DFT results

Ba2BiP3Zn4 [C222, orthorhombic] by HSE06 (remark: doubtful) => excess enthalpy over a mechanical mixture of I4/mmm BaZn2Bi2 and I4/mmm BaZn2P2 28.91 meV/atom
BaBiPZn2 [F222, orthorhombic] by OFR2 (remark: doubtful: it includes the strain energy of another functional's geometry) => excess enthalpy over a mechanical mixture of I4/mmm BaZn2Bi2 and I4/mmm BaZn2P2 78.92 meV/atom